{"compound": "HgZn4S4Se(010) surface", "space_group": "Imm2, orthorhombic", "system": "7.8 Å thick", "method": "DFT-PBEsol", "γ_surf [J/m2]": 0.4}
{"compound": "lanthanum platinum iodide (LaPtI)", "system": "atomically thin sheet", "method": "r2SCAN+D3(BJ)", "electron affinity χ [eV]": 3.9}
{"compound": "RaAgPoF(100) surface", "space_group": "P4/nmm, tetragonal", "system": "9.4 Å thick", "method": "DFT-PBEsol", "valence band maximum below the vacuum level [eV]": 3.5}
{"compound": "CsCl-type PdCu", "system": "Ir_Pd, sublattice concentration 1/16", "method": "optB86b-vdW", "remark": "doubtful: the average over energy may be far from the value at the Fermi level itself, and can even change the other way", "mean density of states in a window of roughly ±0.4 eV centred on EF [states/eV per atom]": 1.104}